DFT results

With r2SCAN, we obtain for the (2-1-12) facet of SrBi₂O₆ (P-31m) a surface energy of 0.8 J/m2. With r2SCAN, we obtain for the (11-3) surface of Pr2Dy3Si4 (P21/c) a surface energy of 1.2 J/m2. With r²SCAN+rVV10, we obtain for the (001) facet of CaCdSe₂ (Pmn2₁) a surface energy of 0.5 J/m2. With r2SCAN, we obtain for the (111) facet of Y₃ZrO (Pm-3m) a surface energy of 1.1 J/m2. With r²SCAN+rVV10, we obtain for the (10-14) surface of Ga2TeS (P3m1) (remark: perhaps lowered by a distortion) a surface energy of 0.2 J/m2. With r²SCAN+rVV10, we obtain for the (010) facet of dibarium magnesium disilicate (Ba₂MgSi₂O₇) (C2/c) a surface energy of 1.0 J/m2. With r²SCAN+rVV10, we obtain for the (21-30) facet of Nb₃SeS₃ (P6₃/m) a surface energy of 1.0 J/m2. Calculations on the (331) facet of D03 Fe₃Ga with r2SCAN yield a surface energy of 2.0 J/m2. Calculations on the (510) surface of CuCdAlTe3 (C2221) with r2SCAN yield a surface energy of 0.4 J/m2. Calculations on the (111) facet of Hf₆Co₁₆Ge₇ (Fm-3m) with r2SCAN yield a surface energy of 2.1 J/m2. Calculations on the (211) facet of Zr₂Co₂In (P4/mbm) with r2SCAN yield a surface energy of 1.9 J/m2. With r2SCAN, we obtain for the (100) facet of rock-salt baria a surface energy of 0.4 J/m2.